crystal & case & functional & remark & result \\
\hline
Ge(100)-(2×1), with one H on each dimer atom & etch step (*Ge)2(*GeH)Ge(CH3) + H2O(g) → (*Ge)2Ge(CH3)(OH) + *GeH2 (H2O breaking the Ge-Ge dimer bond), 1.28 nm² cell & r2SCAN+rVV10 & - & zero-point correction to the activation barrier (from the adsorbed state) -0.01 eV; zero-point correction to the transition-state energy (relative to the separated reactants) 0.04 eV; zero-point correction to the adsorption energy before reaction 0.05 eV; zero-point correction to the reaction energy (from the separated reactants to the product) -0.02 eV \\
glassy Ga2O3 & O atom (of a hydroxyl; neighbours Ga at 1.86 Å (which has 4 O), Ga at 1.95 Å (5 O); H at 1.009 Å; 1.01 Å from the defect) at interstitial H (charge +1; as a hydroxyl; nearest metals Ga at 2.4 Å, Ga at 2.4 Å, Ga at 2.6 Å, Ga at 2.7 Å and Ga at 3.4 Å) & r2SCAN with half a core hole & such values missed their lab check; a learned potential made the glass & shift of the onset of the O K-edge absorption (relative to the same atom without the defect) 2.50 eV; shift of the centroid of the O K-edge absorption (relative to the same atom without the defect) 1.68 eV \\